Crystal & Case & Method & Remark & Nuclear quadrupole coupling constant C_Q of ⁷¹Ga [MHz] \\
\hline
amorphous mixed oxide of indium, gallium and zinc in the atomic proportions 2:3:1 & Ga atom (bonded to 4 O; 3.70 Å from the defect) at interstitial H (charge +1; as a hydroxyl; nearest metals Ga at 2.5 Å, In at 2.7 Å, In at 2.9 Å, Zn at 3.1 Å and Ga at 3.1 Å) & HSE06 on r²SCAN geometries & such values missed their lab check; a learned potential made the glass & -14.2 \\